Calculations on Ta₂CsO₅H (I4₁md, no. 109) with a learned potential, harmonic, on a structure that the potential relaxed and DFT didn't yield a lowest Γ-point optical phonon frequency from a machine-learned potential (negative if imaginary) of 43 cm-1, a maximum phonon frequency at Γ from a machine-learned interatomic potential (no NAC) of 1558 cm-1, a phonon ω_min over cell-doubling q (ML potential, < 0 if imaginary) of 31 cm-1, a wavenumber of the largest imaginary mode from a machine-learned force field (written as negative, 0 if absent) of 0 cm-1, an upper limit of the phonon spectrum predicted by an ML potential of 1627 cm-1 and an average phonon frequency from a machine-learning interatomic potential of 413 cm-1.